DFT results

Compound  Space group  System  Method  Remark  Result
RbNb₆S₈  P-6  -  r2SCAN  -  average volume per atom 18.6 Å³/atom
MgAl₂SiP₄  Pc  -  DD-r2SCANH  -  offset of the lowest direct gap above the band gap computed with DD-r²SCANH 0.16 eV
Zn₂Mo₃O₈(10-13)  P6₃mc  -  r2SCAN+U  may be polar  E_surf 1.30 J/m2
Be6Al6C3Se5S4  P-4m2  -  r2SCAN, from the elastic constants  -  longitudinal elastic wave velocity of the polycrystalline aggregate 7.53 km s⁻¹; vt (polycrystal) 4.48 km s⁻¹; elastic Debye temperature 582 K
DyMgB4  Cmmm  (131) surface  r2SCAN  -  E_surf 1.93 J/m2
VW(310)  Pm-3m  -  r2SCAN  -  E_surf 3.49 J/m2
PrRu₄B₄(110)  P4₂/n  -  LDA  -  E_vac − EF 3.32 eV
ScSbO₄  I-4m2  -  r2SCAN  -  average volume per atom 13.3 Å³/atom